PBE0-D3(BJ)//ωB97X-D3(BJ) predicts that the gas-phase abstraction Pt(acac)2 + H → Pt(CH3C(O)CHC(CH2)O)(acac) + H2 (acac: acetylacetonate) (remark: the same calculation in ωB97M-V missed its lab check on transition metals' reaction enthalpies) has a reaction enthalpy at 298 K of -37.0 kJ/mol.
DD-RSH-CAM predicts that an interstitial Cl atom in anatase TiO2 (space group I41/amd) (remark: a lower state may be missing; a charge may not be stable; this method missed its lab check on levels) has an emission width at 300 K (hole capture at charge -1) of 0.78 eV.